## manganese scandium vanadium oxide (MnSc2VO6) (P1)
r²SCAN+U and HSE06 results
remark: signs depend on the cell's orientation
piezoelectric strain coefficient (d31): 1.1 pC/N
piezoelectric strain coefficient (d32): 0.7 pC/N
piezoelectric strain coefficient (d33): 4.4 pC/N
piezoelectric strain coefficient (d34): 1.9 pC/N
piezoelectric strain coefficient (d35): 6.5 pC/N
piezoelectric strain coefficient (d36): -4.2 pC/N

## beryllium tin antimonide (BeSnSb2) (I-42d)
r²SCAN+rVV10 and r²SCAN results
remark: signs depend on the cell's orientation
piezoelectric strain coefficient (d14): -0.3 pC/N
piezoelectric strain coefficient (d36): -0.5 pC/N

## magnesium aluminum tantalum nitride (Mg2AlTaN4) (Pmn2_1)
r2SCAN meta-GGA results
remark: signs depend on the cell's orientation
piezoelectric strain coefficient (d15): 2.5 pC/N
piezoelectric strain coefficient (d24): 2.4 pC/N
piezoelectric strain coefficient (d31): 5.1 pC/N
piezoelectric strain coefficient (d32): 6.1 pC/N
piezoelectric strain coefficient (d33): -15.3 pC/N

## CdGeN2 (Pna2_1)
r2SCAN meta-GGA results
remark: signs depend on the cell's orientation
piezoelectric strain coefficient (d15): -7.1 pC/N
piezoelectric strain coefficient (d24): -5.0 pC/N
piezoelectric strain coefficient (d31): -1.9 pC/N
piezoelectric strain coefficient (d32): -3.1 pC/N
piezoelectric strain coefficient (d33): 4.5 pC/N

## B2BaO6Zn2 (P2_12_12_1)
r2SCAN meta-GGA results
remark: signs depend on the cell's orientation
piezoelectric strain coefficient (d14): 10.5 pC/N
piezoelectric strain coefficient (d25): -0.4 pC/N
piezoelectric strain coefficient (d36): -1.5 pC/N

## SrCaTeSe (R3m)
r²SCAN+rVV10 and r²SCAN results
remark: signs depend on the cell's orientation
piezoelectric strain coefficient (d15): 1.0 pC/N
piezoelectric strain coefficient (d22): -0.9 pC/N
piezoelectric strain coefficient (d31): 0.6 pC/N
piezoelectric strain coefficient (d33): -0.5 pC/N

## strontium iron gallium oxide (Sr2FeGaO5) (Cmc2_1)
r²SCAN+U and HSE06 results
remark: signs depend on the cell's orientation
piezoelectric strain coefficient (d15): -0.1 pC/N
piezoelectric strain coefficient (d24): 2.4 pC/N
piezoelectric strain coefficient (d31): -3.0 pC/N
piezoelectric strain coefficient (d32): 2.5 pC/N
piezoelectric strain coefficient (d33): 3.6 pC/N

## Mg2MnVO6 (P1)
r²SCAN+U and HSE06 results
remark: signs depend on the cell's orientation
piezoelectric strain coefficient (d11): -0.9 pC/N
piezoelectric strain coefficient (d12): -0.8 pC/N
piezoelectric strain coefficient (d13): -2.5 pC/N
piezoelectric strain coefficient (d14): 11.1 pC/N
piezoelectric strain coefficient (d15): -19.4 pC/N
piezoelectric strain coefficient (d16): -8.0 pC/N

## CaGeSe2 (Pm)
r²SCAN+rVV10 and r²SCAN results
remark: signs depend on the cell's orientation
piezoelectric strain coefficient (d11): -12.3 pC/N
piezoelectric strain coefficient (d12): 7.7 pC/N
piezoelectric strain coefficient (d13): -2.4 pC/N
piezoelectric strain coefficient (d15): -7.3 pC/N
piezoelectric strain coefficient (d24): 33.5 pC/N
piezoelectric strain coefficient (d26): -39.9 pC/N

## strontium zinc bismuth antimonide (Sr2ZnBiSb) (Cmc2_1)
r²SCAN+rVV10 and r²SCAN results
remark: signs depend on the cell's orientation
piezoelectric strain coefficient (d15): -1.3 pC/N
piezoelectric strain coefficient (d24): -17.6 pC/N
piezoelectric strain coefficient (d31): -6.5 pC/N
piezoelectric strain coefficient (d32): -20.4 pC/N
piezoelectric strain coefficient (d33): 36.2 pC/N

## La2Bi4O9 (C2)
r2SCAN meta-GGA results
remark: signs depend on the cell's orientation
piezoelectric strain coefficient (d14): 27.1 pC/N
piezoelectric strain coefficient (d16): 21.5 pC/N
piezoelectric strain coefficient (d21): -0.2 pC/N
piezoelectric strain coefficient (d22): 6.2 pC/N
piezoelectric strain coefficient (d23): 0.2 pC/N
piezoelectric strain coefficient (d25): 4.9 pC/N

## As4GeSe8 (F-43m)
r²SCAN+rVV10 and r²SCAN results
remark: signs depend on the cell's orientation
piezoelectric strain coefficient (d14): -23.2 pC/N